DFT-r2SCAN predicts that FeSc$_2$ in I4/mmm has a volume of 18.6 Å³/atom.